DFT results

Within r2SCAN, Ti2AgLaO6 in Fm-3m, #225 is found to have a calculated E_g of 1.80 eV.